crystal & space group & system & theory & result \\
\hline
cubic Cu & Fm-3m, #225 & Be substituting for Cu at the unstable stacking fault for 1/2[1-10] slip on (110) & r²SCAN & distance from Be to its nearest atom (on the site nearest the fault plane) 2.224 Å; Bader charge of Be (far from the fault) 1.27 e; distance from Be to its nearest atom (far from the fault) 2.489 Å; relaxation volume (far from the fault) -2.8 Å³ \\
cubic GaAs & F-43m, #216 & beryllium on the gallium sublattice at the As-core 90° Shockley partial dislocation, Burgers vector 1/6⟨112⟩, line along ⟨110⟩, glide plane (111), core structure: glide set, with the double-period reconstruction, one defect per 16.0 Å of line & r²SCAN & distance from Be to its nearest atom (in the bulk, charge -1) 2.29 Å; Löwdin charge of Be (in the bulk, charge -1) 1.36 e \\